Simulation summary

According to HSE03, YScN2 [R3m] has a calculated minimum direct band gap of 1.438 eV.
At the RS-DDH level, RbK5P2 [P3m1, trigonal] shows a calculated minimum direct band gap of 1.099 eV.
According to DFT-PBEsol, KCaAs [P4/nmm, tetragonal] has a V/N of 32.6 Å³ per atom.
At the DFT-PBEsol level, Au2In [Fd-3m, cubic] shows a lowest Γ-point phonon frequency excluding acoustic modes (imaginary reported as negative) of -58.02 1/cm.